Simulation summary

Calculations on rhodium at the platinum position in Pt2Sn3 (space group P6_3/mmc) (with 25% rhodium) with HSE yield a density of states within about 0.4 eV of the Fermi level of 0.257 states/eV per atom. With r²SCAN, we obtain for zirconium at the scandium position (site 3 of 3) in YSc3Cu4 (space group P4/mmm) (1/12 substitution) (remark: doubtful: the average over energy may be far from the value at the Fermi level itself, and can even change the other way) a density of states within about 0.4 eV of the Fermi level of 0.707 states/eV per atom. With r²SCAN-L, we obtain for a neutral O interstitial in Ca2YCu2 (space group P4/mbm) (30-atom cell) a density of states within about 0.4 eV of the Fermi level of 0.700 states/eV per atom. Calculations on a neutral Si-on-Ru antisite in MgRuSi4 (space group Fmmm) (24-atom cell) with r²SCAN yield a density of states within about 0.4 eV of the Fermi level of 0.328 states/eV per atom. With r²SCAN-L, we obtain for SrPd12 (space group Immm) a density of states within about 0.4 eV of the Fermi level of 1.381 states/eV per atom. With HSE12s, we obtain for cadmium at the titanium position in Ti4O5 (space group I4/m) (with 6.25% cadmium) a density of states within about 0.4 eV of the Fermi level of 0.187 states/eV per atom. Calculations on L12 CoPt3 with BEEF-vdW yield a density of states within about 0.4 eV of the Fermi level of 1.271 states/eV per atom, a spin polarisation near the Fermi level of -41.51 % and a largest spin moment on one atom of 1.931 μB. Measurements on it find an ordered moment of 1.64 μB (Cu3Au type, for Co, atomically ordered). With r²SCAN, we obtain for Sc5SbP3Se (space group Cm) a density of states within about 0.4 eV of the Fermi level of 0.230 states/eV per atom and an energy of mixing from Sc5Sb4Se and Sc5P4Se in the I4/m structure of 43.12 meV/atom. Calculations on vanadium at the chromium position in HfNbCr4 (space group F-43m) (1/16 substitution) with vdW-DF2 yield a density of states within about 0.4 eV of the Fermi level of 0.841 states/eV per atom. With r²SCAN, we obtain for a neutral gold-on-zinc antisite defect in MgScAu4Zn2 (space group R-3m) (32 atoms/cell) a density of states within about 0.4 eV of the Fermi level of 0.322 states/eV per atom. Calculations on ZnSn3Te4 (space group P4/mmm) with r²SCAN yield a density of states within about 0.4 eV of the Fermi level of 0.197 states/eV per atom. With GGA-PBEsol, we obtain for MgScAu4Al2 (space group R-3m) a density of states within about 0.4 eV of the Fermi level of 0.372 states/eV per atom.